DFT results

1. CsCuO2 (cesium copper oxide) [I4_1/amd]: PBE density 4.10 g cm⁻³, energy above the convex hull of competing phases 14 meV/atom, E_coh per atom 3.61 eV per atom
2. TiSiO4 [P3_121]: HSE06 computed E_gap 6.12 eV